{"formula": "strontium magnesium palladium antimonide (SrMgPd4Sb2)", "sg": "No. 166", "xc": "DFT-r2SCAN", "colour CIELAB (L*)": 79, "colour CIELAB (a*)": -7, "colour CIELAB (b*)": 17, "colour CIELAB (C*)": 19}
{"formula": "Sr2PdZn3Sn4 intermetallic", "sg": "No. 115", "xc": "DFT-r2SCAN", "unscreened plasma energy of free electrons [eV]": 4.84, "least unscreened plasma energy over polarisations [eV]": 3.32, "lowest plasmon [eV]": 11.94, "sunlight absorbed by an opaque piece [%]": 39, "daylight through a 10 nm film [%]": 24, "width of hyperbolic range [eV]": 0.00}
{"formula": "barium terbium manganese oxide (BaTbMn2O5)", "sg": "No. 129", "xc": "r2SCAN+U", "net moment without 4f moments [μB per formula unit]": 0.00}
{"formula": "La6RuRh2Ir", "sg": "R3", "xc": "DFT-r2SCAN", "elastic constant (C15) [GPa]": -1.1}
{"formula": "strontium gold germanide (SrAu3Ge2)", "sg": "No. 12", "xc": "DFT-r2SCAN", "plasma frequency [eV]": 4.22, "rms Fermi velocity [×10⁵ m/s]": 6.35, "resistivity times mean free path [×10⁻¹⁶ Ω m²]": 18.5, "lowest plasma frequency [eV]": 3.23, "highest plasma frequency [eV]": 5.46, "resistivity times mean free path along best axis [×10⁻¹⁶ Ω m²]": 11.9}
{"formula": "CsEuTaS4", "sg": "P21/m", "xc": "r2SCAN+rVV10", "magnetisation [T]": 0.39}
{"formula": "sodium protactinium bromide (NaPaBr4)", "sg": "No. 12", "xc": "r2SCAN+rVV10", "nearest neighbours (Pa–Br) [Å]": 2.85, "nearest neighbours (Na–Br) [Å]": 2.89}
{"formula": "ZnRbPO4", "sg": "No. 4", "xc": "DFT-r2SCAN", "bulk modulus [GPa]": 42}
{"formula": "perovskite NiEuO3", "sg": "No. 62", "xc": "DFT-HSE06", "calculated band gap [eV]": 0.00}
{"formula": "Fe2O4B warwickite", "sg": "No. 14", "xc": "r2SCAN+U", "bulk over shear modulus": 2.70, "longitudinal sound speed [km/s]": 7.23, "transverse sound speed [km/s]": 3.60, "mean sound speed [km/s]": 4.04, "Debye temperature [K]": 558, "minimum lattice thermal conductivity [W/(m K)]": 1.7}
{"formula": "lanthanum chromium rhenium oxide (LaCrReO6)", "sg": "No. 163", "xc": "r2SCAN+U shifted to the HSE06 gap", "calculated onset above band gap [eV]": 0.12, "onset of direct absorption at 10 per μm [eV]": 3.03, "direct absorption at 589 nm [per μm]": 8.0, "efficiency of an ideal solar cell 0.5 μm thick by direct absorption [%]": 26.0}
{"formula": "Hf2In intermetallic", "sg": "No. 194", "xc": "DFT-r2SCAN", "reflectance (450 nm) [%]": 46, "reflectance (550 nm) [%]": 50, "reflectance (633 nm) [%]": 46, "reflectance (650 nm) [%]": 47}
{"formula": "potassium silver scandium chloride (KAgScCl5)", "sg": "No. 15", "xc": "r2SCAN+rVV10", "hole mass (at 13° from [101]) [m_e]": 4.2, "hole mass (along b) [m_e]": 4.9, "hole mass (at 4° from [10−1]) [m_e]": 5.6}
{"formula": "MnCrY2Si2C", "sg": "No. 8", "xc": "DFT-r2SCAN", "elastic constant (C11) [GPa]": 206, "elastic constant (C12) [GPa]": 51.6, "elastic constant (C13) [GPa]": 40.1, "elastic constant (C22) [GPa]": 191, "elastic constant (C23) [GPa]": 84.3, "elastic constant (C33) [GPa]": 194}
{"formula": "Ga2CrS4", "sg": "P-1", "xc": "r2SCAN+rVV10", "electron mass (at 26° from the normal to the ac plane) [m_e]": 0.24, "electron mass (at 23° from a) [m_e]": 0.43, "electron mass (at 7° from the normal to the ab plane) [m_e]": 0.89}
{"formula": "MgLaGeSi", "sg": "No. 141", "xc": "DFT-r2SCAN", "field gradient Vzz (La) [×10²¹ V/m²]": -1.10, "field gradient's asymmetry (La)": 0.40, "quadrupole coupling size (La) [MHz]": 5.50, "highest NQR line (La) [MHz]": 1.16, "field gradient Vzz (Mg) [×10²¹ V/m²]": -0.22, "field gradient's asymmetry (Mg)": 0.80}
{"formula": "C10H13N5O4", "sg": "P21", "xc": "r2SCAN+rVV10", "nearest neighbours (C–N) [Å]": 1.35}
{"formula": "cadmium manganese selenide (CdMnSe2)", "sg": "No. 156", "xc": "r2SCAN+rVV10", "hole mass (in the ab plane) [m_e]": 2.5, "hole mass (along c) [m_e]": 1.1}
{"formula": "cesium rubidium cadmium antimonide (CsRbCd2Sb2)", "sg": "No. 164", "xc": "r2SCAN with spin–orbit coupling", "valence spin splitting [meV]": 0.00, "valence spin splitting coefficient α [eV Å]": 0.00, "conduction spin splitting [meV]": 0.00, "conduction spin splitting coefficient α [eV Å]": 0.00}
{"formula": "Y6CuTe5", "sg": "C2/m", "xc": "r2SCAN+rVV10", "remark": "metallic, and in good metals electrons carry most of the heat", "bulk over shear modulus": 1.62, "longitudinal sound speed [km/s]": 4.23, "transverse sound speed [km/s]": 2.46, "mean sound speed [km/s]": 2.73, "Debye temperature [K]": 266, "minimum lattice thermal conductivity [W/(m K)]": 0.55}
{"formula": "lanthanum uranium chloride (LaUCl6)", "sg": "No. 174", "xc": "r2SCAN+U shifted to the HSE06 gap", "onset of direct absorption at 1 per μm [eV]": 3.20, "calculated onset above band gap [eV]": 0.14, "onset of direct absorption at 10 per μm [eV]": 5.84, "direct absorption at 589 nm [per μm]": 0.00, "efficiency of an ideal solar cell 0.5 μm thick by direct absorption [%]": 1.8}
{"formula": "calcium iridium aluminum silicide (CaIr2AlSi)", "sg": "No. 129", "xc": "DFT-r2SCAN", "remark": "metallic, and in good metals electrons carry most of the heat", "bulk over shear modulus": 2.45, "longitudinal sound speed [km/s]": 5.08, "transverse sound speed [km/s]": 2.61, "mean sound speed [km/s]": 2.93, "Debye temperature [K]": 338, "minimum lattice thermal conductivity [W/(m K)]": 0.86}
{"formula": "Sc2Ag2Ga3 intermetallic", "sg": "No. 63", "xc": "DFT-r2SCAN", "interband ε2 (3 eV)": 12, "interband ε2 (5 eV)": 9.1}
{"formula": "CaScHfIr2", "sg": "I-4m2", "xc": "DFT-r2SCAN", "unscreened plasma energy of free electrons [eV]": 3.91, "least unscreened plasma energy over polarisations [eV]": 3.15, "lowest plasmon [eV]": 13.48, "sunlight absorbed by an opaque piece [%]": 50, "daylight through a 10 nm film [%]": 27, "width of hyperbolic range [eV]": 0.00}
{"formula": "calcium copper fluoride (CaCuF4)", "sg": "No. 88", "xc": "DFT-r2SCAN", "hole mass (in the ab plane) [m_e]": 41}
{"formula": "cerium rhenium carbide (Ce12Re5C15)", "sg": "No. 189", "xc": "DFT-r2SCAN", "volume [Å³/atom]": 17.0}
{"formula": "Ti5VPt2 intermetallic", "sg": "No. 115", "xc": "DFT-r2SCAN", "mean Bader basin volume (Ti) [Å³]": 11.5, "mean Bader basin volume (V) [Å³]": 13.6, "mean Bader basin volume (Pt) [Å³]": 26.7}
{"formula": "C7H4N2O2Se", "sg": "No. 4", "xc": "r2SCAN+rVV10", "hole mass (along b) [m_e]": 2.9, "hole mass (along a) [m_e]": 3.3}
{"formula": "chromium titanium vanadium sulfide (CrTiVS4)", "sg": "No. 8", "xc": "DFT-r2SCAN", "electrons per atom (filled shells, S 3p)": 4.7, "band centre from the valence band top (filled shells, S 3p) [eV]": -4.32}
{"formula": "BaPuO8Te2", "sg": "No. 12", "xc": "r2SCAN+rVV10", "sizes of spin moments (with spin-orbit coupling, Pu) [μB]": 1.57, "net spin moment (with spin-orbit coupling) [μB per formula unit]": 1.89}
{"formula": "hafnium niobium silicide (HfNbSi2)", "sg": "No. 26", "xc": "DFT-r2SCAN", "unscreened plasma energy of free electrons [eV]": 3.99, "least unscreened plasma energy over polarisations [eV]": 3.56, "lowest plasmon [eV]": 19.47, "plasmonic quality −ε1/ε2 at 633 nm": 0.01, "sunlight absorbed by an opaque piece [%]": 44, "daylight through a 10 nm film [%]": 25}
{"formula": "Ca2ZnGa", "sg": "Amm2", "xc": "DFT-r2SCAN", "states at the Fermi level per eV per atom of its element (Ca 3d)": 0.49, "states at the Fermi level per eV per atom of its element (Zn 3d)": 0.007, "states at the Fermi level per eV per atom of its element (Ga 4s)": 0.015, "states at the Fermi level per eV per atom of its element (Ga 4p)": 0.78}